First-principles data

r2SCAN+U predicts that Fe5(OH)3F7 (P1) (remark: the magnetic order is undecided) has a net magnetic moment of 0.7 μB per atom.
DFT-PBE predicts that Sc2W7In (P4/nmm) has a density of 13.79 g/cm³, an energy above competing phases of 46 meV/atom, a cohesive energy of 7.00 eV/atom and a states at Fermi level of 0.47 per eV per atom.
DFT-r2SCAN gives Ba3Ir2H12 (P-3m1, No. 164) a formation energy of -0.7 eV per atom.
r2SCAN+rVV10 predicts that CsYbCl3 (Pm-3m, No. 221) has a formation energy of -2.6 eV per atom.